Simulation summary

crystal & symmetry & case & method & remark & result \\
\hline
monoclinic ZrO2 & P21/c & Pt on Zr's site, net spin 0 μB at charge -2 and 1 μB at charge -3 & DD-r2SCAN + one-dimensional multiphonon theory with HSE06 coupling & one charge is never the lowest (negative U); from an extrapolated curve; other routes probably dominate; such values missed their lab check badly, and real capture can be far faster & direct multiphonon capture cross-section at 300 K (electron capture at charge -2) 1.4e-21 cm² \\
the reaction CH3CH(CH3)OH* → CH3CH(CH2)OH* + H* on Mo(110) precovered with 4.5 N(CH3)2 per nm² & - & 1.12 nm² cell & rev-vdW-DF2 & this method missed its lab check on clean surfaces' barriers; the layer rearranges into a higher form than its reference, and a lower one may exist & activation barrier from the adsorbed reactant 1.00 eV; energy of the transition state relative to the gas-phase reactant 0.67 eV \\
AlN(000-1) under H coverage & - & reaction InCH3(g) + H* → InH(CH3)* (insertion in a surface bond) at a surface N atom, H on three top atoms in four, 1.00 nm² cell & r2SCAN+rVV10 & - & zero-point correction to the activation barrier (from the adsorbed state) -0.16 eV; zero-point correction to the transition-state energy (relative to the separated reactants) -0.11 eV; zero-point correction to the adsorption energy before reaction 0.05 eV; zero-point correction to the reaction energy (from the separated reactants to the product) -0.05 eV \\
F impurity at the fcc Ir Σ9 (114)[1-10] symmetric tilt GB & - & substituting for Ir, 3.19 solute atoms per nm² & LAK + Landauer transport & the same calculation in r2SCAN missed its lab check on pure metals' clean boundaries; a lower structure may exist; may not be converged & specific resistance added to the clean boundary's 0.188 fΩ m²; specific resistance 0.757 fΩ m²; mean electron reflection probability 60.5 %; Landauer conductance per area 0.7987 ×10¹⁵ S/m² \\